Simulation summary

[CCSD(T)//ωB97X-D3(BJ)] gaseous HNCO, name: isocyanic acid (remark: the ion is at best metastable): adiabatic electron affinity = -0.49 eV
[ωB97M-V//ωB97X-D3(BJ)] gaseous WF4(OtBu), name: (tert-butoxo)tetrafluorotungsten (remark: not checked against measurements): adiabatic electron affinity = 1.78 eV